Computed values

Q: What does HSE03 give for the (11-20) surface of hexagonal Gd2O2S (space group P-3m1) (7.6 Å film)?
A: The max. atomic spin moment ms is 6.912 μ_B.

Q: What does r2SCAN+rVV10 give for a neutral vacant iron site (Va_Fe) in CaFeSn3 (space group I4mm) (25-atom host supercell)?
A: The density of states N(E) averaged over approximately EF ± 0.4 eV is 0.594 states/eV per atom, the spin polarization around the Fermi energy is -37.86 %, the net spin magnetization integrated over the cell is 7.459 μ_B and the max. atomic spin moment ms is 2.391 μ_B.

Task: estimate the HSE06 result for a two-dimensional (2D) nanosheet of OsTlOCl4 (space group C2/m) (1 monolayer) (remark: doubtful).
Answer: work function Φ 6.99 eV

Q: What does r2SCAN give for a selenium dopant on a silicon site (Se_Si) in β-trisilicon tetranitride (1/12 substitution)?
A: The calculated maximum gap around the Fermi energy is 1.728 eV and the calculated highest occupied to lowest unoccupied eigenvalue gap is 1.728 eV.
When undoped Si3N4 (amorphous) is measured, the band gap is 5.0 eV (approximate value).

Task: estimate the LDA result for the (110) surface of NiPS (space group Pca21) (7.7 Å film).
Answer: density of states N(E) averaged over approximately EF ± 0.2 eV 0.441 states/eV per atom

Task: estimate the MS2 result for a neutral Ni vacancy (next to 3 Mo, 2 Ni and 5 Si) in MoNi2Si3 (space group Pmc21) (24-atom cell).
Answer: density of states N(E) averaged over approximately EF ± 0.4 eV 0.284 states/eV per atom

Q: What does MACE-MPA-0 (machine-learned potential) give for Pd3PtO2Cl4 (space group C2/m)?
A: The K0 is 26 GPa.

Q: What does r2SCAN+rVV10 give for a phosphorus dopant on a sulfur site (P_S) (site 1 of 4) in HgZn5S4Se2 (space group P3m1) (1/16 substitution)?
A: The calculated maximum gap around the Fermi energy is 1.317 eV and the calculated highest occupied to lowest unoccupied eigenvalue gap is 0.000 eV.

Task: estimate the PBEsol result for a neutral Se vacancy (site 2 of 3) in LaY4Se5 (space group R-3m) (30-atom cell, from the pure elements).
Answer: defect formation enthalpy ΔHf 3.93 eV

Task: estimate the r2SCAN result for the (001) face of HfTi2GeO8 (space group Immm) (thickness t = 9.8 Å).
Answer: electron affinity 5.51 eV

Task: estimate the r2SCAN result for Ba2CaPbTi4O12 (space group Fmm2).
Answer: effective mass of electrons 0.82 m_e

Q: What does r2SCAN+D3(BJ) give for Pb substituting for Bi (next to 6 Te) in Bi2Sb4Se3Te6 (space group P3m1) (1 in 6)?
A: The substitution energy is 0.03 eV.